At the optB88-vdW level, FeCdOS (R3m, no. 160) (uniaxial [0001] strain of -1.5%, laterally clamped) shows a mean Fermi velocity of 1.838 10⁵ m/s, a spin polarisation near the Fermi level of -55.08 % and a largest spin moment on one atom of 3.308 μB.